crystal  symmetry  case  method  remark  binding energy to the dislocation (positive = attractive) [eV]
cubic copper  Fm-3m  Ni solute substituting for Cu at the 60° dislocation with Burgers vector 1/2⟨110⟩, Burgers vector 1/2⟨110⟩, line along ⟨110⟩, glide plane (111), one defect per 7.6 Å of line  RPBE on PBEsol geometries  the same calculation in r2SCAN missed its lab check  0.04